We ran r2SCAN meta-GGA on an O atom (bonded to 1 Ga and 3 Zn; to 1 Ga and 2 Zn without the defect; 3.81 Å from the defect) at an O vacancy holding one H (charge -1; as H on metal; the missing O was bonded to 2 Ga and 2 Zn; nearest metals Ga at 1.3 Å, Zn at 1.8 Å, Zn at 2.1 Å, Zn at 3.2 Å and Zn at 3.4 Å) in non-crystalline Ga-Zn oxide of metal composition Ga:Zn = 1:1 (remark: not checked against measurements; a learned potential made the glass; metals trap two of the electrons, and in HSE06 such forms are almost never as stable as charge +1; without the cell's charged background, about 0.2 eV higher per unit of positive charge; with the core hole its sign may differ) and found that its initial-state oxygen 1s core-electron binding energy minus its mean value in the film without defects is -0.31 eV and its initial-state O 1s core-level binding energy shift relative to the same atom in the defect-free structure is 0.07 eV.

We ran HSE06 on r²SCAN+rVV10 geometries on Sr+Sn co-substituted GaN in the zinc blende structure (cation site fractions: Sr 8.33%, Sn 8.33%) (cell and ions relaxed to zero stress, single Ga40Sr4Sn4N48 SQS cell) (remark: this method missed its lab check) and found that its calculated band-gap energy (counting any defect levels) is 1.94 eV.

We ran LAK on r²SCAN geometries on a Zn atom (bonded to 4 O; 2.75 Å from the defect) at interstitial H (charge -1; as a hydroxyl; nearest metals Zn at 2.4 Å, Zn at 2.4 Å, In at 2.6 Å, Zn at 2.7 Å and Zn at 2.7 Å) in amorphous multicomponent oxide with In, Ga and Zn cations in a mole ratio of 1:3:6 (remark: such values missed their lab check; a learned potential made the glass; metals trap two of the electrons, and in HSE06 such forms are almost never as stable as charge +1) and found that its ⁶⁷Zn NQCC (C_Q) is 25.5 MHz.

When nitrogen substituting for oxygen in amorphous InGaZnO4 generated with a cooling rate of 270 K/ps (at an O site with original Ga–O bonds of 1.90 and 2.04 Å and In–O bonds of 2.12 and 2.30 Å) is calculated with r2SCAN meta-GGA (remark: a learned potential made the glass; not checked against measurements, and a related check on crystals missed; the RPA puts such levels lower in energy; one site in one model), the (+/−) CTL below the CBM is 0.44 eV.

We ran r²SCAN molecular dynamics on the recoil ejection of SiF3 from the surface of Si(100)-(2×1):H surface (initially one H per dimer atom) with HF added at a coverage of 2.5 nm⁻² (1.18 nm² cell, 0 K, one simulation of a 4.07 eV kick along the outward normal to the whole SiF3 unit, which is anchored by 1 Si-Si bond and whose Si sits 0.93 Å below the top atom) and found that its instantaneous restoring force experienced by the SiF3 moiety at time 17.8 fs is 1.75 eV/Å, its instantaneous restoring force experienced by the SiF3 moiety at time 37.3 fs is 1.91 eV/Å, its instantaneous restoring force experienced by the SiF3 moiety at time 59.8 fs is 1.85 eV/Å, its instantaneous restoring force experienced by the SiF3 moiety at time 91.3 fs is 1.47 eV/Å and its instantaneous restoring force experienced by the SiF3 moiety at time 140.8 fs is 0.33 eV/Å.

We ran LAK + Boltzmann transport with a constant mean free path on Hg1 P1 Pd5 (space group No. 123) (relaxed using the r2SCAN functional) (remark: the same calculation in r2SCAN missed its lab check; the mean Hall coefficient's sign depends on the scattering that is assumed) and found that its ordinary Hall coefficient R0 at 295 K in a weak field parallel to a (negative for electron-like carriers) is 1.84 ×10⁻¹⁰ m³/C, its ordinary part of the weak-field Hall coefficient at 295 K for H//c (RH < 0 if electron-like) is 1.67 ×10⁻¹⁰ m³/C and its direction-averaged initial slope dρ_H/dB of the ordinary Hall resistivity at 295 K (negative if electron-like) is 1.78 ×10⁻¹⁰ m³/C.

We ran r²SCAN + Landauer transport on the fcc-Cu(111)/bcc-Ta(110) (7 ML)/fcc-Cu(111) junction (lowest layer named first, shared in-plane supercell holding 14:10:14 surface cells, peak strain 2.1%, angle between close-packed rows across the lower interface 9°, across the upper 9°, metal on both sides oriented alike) (remark: this method missed its lab check on sharp joins of pure metals; an idealized interface) and found that its areal resistance is 1.42 fΩ m², its mean electron reflection probability is 61.3 % and its area-normalised Landauer conductance, G/A is 0.4321 ×10¹⁵ S/m².

We ran r²SCAN-D4//ωB97X-D3(BJ) on the gas-phase dissociative ionization e⁻ + SiH(OMe)2 → SiH(OMe)⁺ + OCH3 + 2 e⁻ (remark: not checked against measurements) and found that its thermodynamic threshold (T = 0 K) is 11.59 eV.

We ran TASK on r²SCAN geometries on 3C-SiC (F-43m) with Te on 6.25% of the C sites (3.0×10²¹ cm⁻³) (periodic array of neutral dopants, at the undoped r2SCAN lattice, no spin-orbit coupling) (remark: not checked against measurements) and found that its doping-induced valence band edge shift (aligned at the host cores) is 0.196 eV, its spectral weight retained by the valence band edge is 77 %, its VBM weight on Te is 21 %, its EC(doped) − EC(undoped) with the host cores aligned is -0.479 eV, its unfolded spectral weight of the conduction band minimum is 97 % and its tellurium character of the conduction band edge is 7.3 %.

When the elementary step MoO(OH)F2* + * → MoOF2* + OH* on Mo(110) is calculated with rev-vdW-DF2 (remark: the saddle has no imaginary mode on a rigid slab), the Mo–O distance in the transition state, breaking bond is 2.66 Å, the net Bader charge of the adsorbate at the transition state is -1.88 e and the zero-point energy correction to the forward activation energy is -0.05 eV.

When In4 Pd1 Sr1 (space group No. 63) (r²SCAN geometry, a < c < b setting) is calculated with PBEsol + Boltzmann transport with a constant mean free path (remark: the same calculation in r2SCAN missed its lab check; a component's sign depends on the scattering that is assumed), the ordinary Hall coefficient R0 at 295 K in a weak field parallel to a (negative for electron-like carriers) is -0.649 ×10⁻¹⁰ m³/C, the ordinary Hall coefficient for B ∥ b and ωcτ ≪ 1 at 295 K (RH < 0 for electrons) is 1.23 ×10⁻¹⁰ m³/C, the ordinary part of the weak-field Hall coefficient at 295 K for H//c (RH < 0 if electron-like) is 2.41 ×10⁻¹⁰ m³/C and the direction-averaged initial slope dρ_H/dB of the ordinary Hall resistivity at 295 K (negative if electron-like) is 0.999 ×10⁻¹⁰ m³/C.

We ran a collision-limit estimate on r²SCAN-D4//PBE0-D3(BJ) on the gas-phase reaction Sr(iPr-amd)2 → Sr(iPr-amd) + iPr-amd (iPr-amd: N,N'-diisopropylacetamidinato) (remark: not checked against measurements) and found that its upper-bound log10 k(p→∞) at 200 °C, with k in s⁻¹ is -21.0, its upper-bound log10 k(p→∞) at 300 °C, with k in s⁻¹ is -13.7 and its upper-bound log10 k(p→∞) at 400 °C, with k in s⁻¹ is -8.5.